* TiSb2 (titanium diantimonide) in Pnma: r²SCAN+rVV10 modulus of elasticity in shear 56 GPa, Young's modulus (Y) 140 GPa
* YAuO2 in P63/mmc: HSE06 with spin-orbit coupling where it matters, at 300 K electron density-of-states effective mass (HSE06) 1.05 m_0
* Be2 Cd1 Se3 in Fdd2: r²SCAN+rVV10 density 5.00 g cm⁻³, E_compound − E_competing phases 46 meV per atom, crystal binding energy relative to isolated atoms 3.69 eV per atom
* Fe1 Sb1 Ti1 in F-43m, (110)-oriented surface, slab: large: DFT-r2SCAN adsorption energy E_ads of N at the r2SCAN level -1.67 eV
* Ni3CdInS2 in R-3m, (0001) surface: DFT-r2SCAN adsorption energy E_ads of H at the r2SCAN level -0.19 eV
* Hg5Cd12GeSe6S12 in Cm: DFT-r2SCAN r2SCAN-calculated ε_inf 6.76
* N1 O2 Sm1 Zr1 in Pmn21: DFT-HSE06 (remark: 4f levels left out) calculated electronic band gap 3.76 eV
* As3 O13 Re1 Zn2 in P-3, (0001)-oriented surface: r²SCAN+rVV10 semilocal IP 9.35 eV, electron affinity (semilocal DFT) 6.55 eV